Calculated properties

* Pb3SnSe3Te (P4mm), (110) surface, 6.3 Å film: HSE calculated bandgap 1.2 eV
* TaWMo2, film, in (010) orientation,, film thickness ~9 Å, plane indexed on the ordered lattice, Ti replacing the outermost Mo atoms: HSE calculated bandgap 0.0 eV
* vanadium phosphide (110) surface (I41md, tetragonal), 13.3-Å-thick slab: GGA-PBEsol calculated bandgap 0.0 eV
* Sr2CaO3 (10-10) surface (P-3m1, trigonal), 12.3-Å-thick slab: HSE calculated bandgap 2.0 eV
* Hf2WSi2 (101) surface (P4/mbm, tetragonal), 13.0-Å-thick slab: HSE calculated bandgap 0.0 eV
* Cu2GeSe2Te (100) surface (Imm2, orthorhombic), 8.1-Å-thick slab: mBEEF (remark: doubtful: the gap is so narrow that the bands may be crossed or inverted) calculated bandgap 0.1 eV
* Ti5Pd3 (110) surface (P4/mmm, tetragonal), 8.2-Å-thick slab: HSE calculated bandgap 0.0 eV
* Co2C (Pnnm): HISS calculated bandgap 0.0 eV
* Ti4Mo3, (10-11) film, about 11 Å thick ({433} on the underlying cubic axes): HSEsol calculated bandgap 0.0 eV
* NiCuF6 (11-20) surface (R-3, rhombohedral), 12.2-Å-thick slab: r²SCAN (remark: doubtful: the cells may be in different spin or electronic states, so their differences needn't come from the stated change) calculated bandgap 0.0 eV
* Ca2Hf3O8 (C2/m, monoclinic): N12 calculated bandgap 4.2 eV
* calcium zirconium oxide (0001) surface (R-3, rhombohedral), 10.1-Å-thick slab: TASK (remark: doubtful: the result may have an error that comes from the set-up or the analysis) calculated bandgap 4.1 eV
* Sc2HfIn3 (P4/mmm, tetragonal): HSE12s calculated bandgap 0.0 eV
* ordered BiSbS1.5Te1.5 (Pm, monoclinic): HSEsol+SOC calculated bandgap 0.0 eV
* Ba2Pt6AlP (11-20) surface (R-3m, rhombohedral), 9.8-Å-thick slab: GGA-PBEsol calculated bandgap 0.0 eV
* BaRh2In (R-3m), (10-10) surface, 4.0 Å film: r2SCAN+SOC calculated bandgap 0.0 eV